LaO2 in Amm2, (010) surface, thickness t = 3.7 Å by DFT (r2SCAN) -> ionization potential 3.95 eV
Zn4Sb3PI4 in Cm by HSE06+D3(BJ) -> computed electronic band gap 1.07 eV
Ba2Y2Bi2S in I4/mmm, (100) surface, thickness t = 7.7 Å by HSE12s -> work function Φ 2.75 eV
Sc3ZnN in Imma, Va_N^0 center, relative to the pure elements, supercell of 30 atoms by DFT (r2SCAN) -> E_form 5.05 eV
Hg3SSeTe in Imm2, Va_Hg^0 center (next to 2 S and 2 Se), relative to the pure elements, supercell of 30 atoms by hybrid DFT (HSE06) (remark: doubtful: it includes the strain energy of another functional's geometry) -> E_form 2.56 eV
Mn2ZnGa in Fm-3m, (110) surface, thickness t = 8.3 Å by r2SCAN+rVV10 -> computed electronic band gap 0.00 eV
Li2SiO3 in Cmc2_1, B_Si center, site fraction 1/6 by hybrid DFT (HSE06) -> computed largest energy gap near the Fermi level 4.809 eV, computed occupied-unoccupied gap 2.457 eV, total spin moment per cell 1 μB, maximum spin magnetic moment on a single atom 0.420 μB
SnPbTi2O6 in I4mm by DFT-PBEsol -> G_Hill 39.95 GPa, Hill Young's modulus EH 101.3 GPa, excess enthalpy over a mechanical mixture of P4mm PbTiO3 and P4mm SnTiO3 -1.182 meV atom⁻¹, polycrystalline Poisson's ratio ν (Hill average) 0.268, polycrystalline longitudinal elastic wave velocity vl 4.355 km s⁻¹, polycrystalline shear wave velocity 2.452 km s⁻¹